{"formula": "Sc2InYN4", "sg": "Cmmm", "xc": "PET-OMat-S (machine-learned potential)", "lowest q = 0 optical phonon frequency ν_opt (minus sign if imaginary) [1/cm]": 112.5}
{"formula": "monoclinic NiTi", "case": "ε_biax = -1.5% in the (010) plane", "xc": "PET-MAD-S 1.6 (machine-learned potential)", "lowest q = 0 optical phonon frequency ν_opt (minus sign if imaginary) [1/cm]": 149.7}
{"formula": "fluorite MgF2", "sg": "Fm-3m", "case": "-2% uniaxial strain along [110]", "xc": "PBE", "lowest q = 0 optical phonon frequency ν_opt (minus sign if imaginary) [1/cm]": 199.8}
{"formula": "WMoS3Se", "sg": "P3m1", "case": "+1% biaxial strain in the (0001) plane", "xc": "PBE+D3(BJ)", "lowest q = 0 optical phonon frequency ν_opt (minus sign if imaginary) [1/cm]": 30.48}